amorphous InGaZnO4 surface at a coverage of 6.9 OH per nm², reacted H2S (split into SH (on Zn) and H (on O)), adsorbed at a surface density of 0.86 × 10¹⁴ per cm² | r2SCAN on r2SCAN+rVV10 geometries (remark: one small patch, and a learned potential made the glass; the surface is metastable, as it has a lower form; other products may be lower) | E_vac(with adsorbate) − E_vac(without adsorbate): 0.43 eV
non-crystalline Al2O3 carrying 7.2 fluorine atoms per nm² of surface, intact adsorbed XeF2, adsorbed at a surface density of 0.90 × 10¹⁴ per cm² | r2SCAN on r2SCAN+rVV10 geometries (remark: one small patch, and a learned potential made the glass; the surface is metastable, as it has a lower form; at best metastable, as a reacted form is lower) | E_vac(with adsorbate) − E_vac(without adsorbate): -0.85 eV
bare, unpassivated (001) surface of the monoclinic polymorph of HfO2, intact adsorbed MeOH, adsorbed at a surface density of 0.95 × 10¹⁴ per cm² | r2SCAN on r2SCAN+rVV10 geometries (remark: the surface is metastable, as it has a lower form; at best metastable, as a reacted form is lower) | E_vac(with adsorbate) − E_vac(without adsorbate): -0.74 eV
β-Si3N4(0001) with 6.0 NH2 and 6.0 NH per nm², adsorbed product of the step N-SiH2I* + NH3 → N-SiH2(NH2)* + HI (earlier: SiH2I2 binds at N-H and loses I as HI), coverage 0.67 per nm² | r2SCAN on r2SCAN+rVV10 geometries (remark: the product may have lower forms) | E_vac(with adsorbate) − E_vac(without adsorbate): 0.05 eV
Si(111), with one H on each top Si atom, adsorbed product of the step Si-H* + SiMe3(NMe2) → Si-SiMe3* + HNMe2, coverage 0.87 per nm² | r2SCAN on r2SCAN+rVV10 geometries (remark: the product may have lower forms) | E_vac(with adsorbate) − E_vac(without adsorbate): -0.34 eV
bare AlN(10-10), reacted SiF4 (split into F3Si (on Al and N) and F (on Al)), coverage 1.08 per nm² | r2SCAN on r2SCAN+rVV10 geometries (remark: other products may be lower) | E_vac(with adsorbate) − E_vac(without adsorbate): 0.71 eV
OH-terminated α-cristobalite SiO2(101) bearing 4.9 single Si–OH groups per square nanometer, adsorbed product of the step O-SiH2(NEt2)* + N2O → O-SiH(NEt2)(OH)* + N2 (earlier: SiH2(NEt2)2 binds at O-H and loses NEt2 as HNEt2), adsorbed at a surface density of 0.61 × 10¹⁴ per cm² | r2SCAN on r2SCAN+rVV10 geometries (remark: the product may have lower forms) | E_vac(with adsorbate) − E_vac(without adsorbate): -0.33 eV
bare MgO(100), reacted HCOOH (split into CHO2 (on Mg) and H (on O)), coverage 0.71 per nm² | r2SCAN on r2SCAN+rVV10 geometries (remark: other products may be lower) | E_vac(with adsorbate) − E_vac(without adsorbate): 0.31 eV
(-111)-oriented monoclinic ZrO2 after surface hydroxylation (4.5 × 10¹⁴ OH/cm² in bridging sites), intact adsorbed SiMe3(NHSiMe3), adsorbed at a surface density of 0.75 × 10¹⁴ per cm² | r2SCAN on r2SCAN+rVV10 geometries (remark: a bond of the surface opens) | E_vac(with adsorbate) − E_vac(without adsorbate): -0.37 eV
clean Ge(100)-p(2×2) with buckled dimers, adsorbed product of the step HfCl4 → HfCl3* + Cl*, adsorbed at a surface density of 0.78 × 10¹⁴ per cm² | r2SCAN on r2SCAN+rVV10 geometries (remark: the product may have lower forms) | E_vac(with adsorbate) − E_vac(without adsorbate): 0.34 eV
clean GaN(10-10), reacted SiMe3Cl (split into C2H6ClSi (on Ga and N) and CH3 (on Ga)), adsorbed at a surface density of 1.01 × 10¹⁴ per cm² | r2SCAN on r2SCAN+rVV10 geometries (remark: other products may be lower) | E_vac(with adsorbate) − E_vac(without adsorbate): -0.56 eV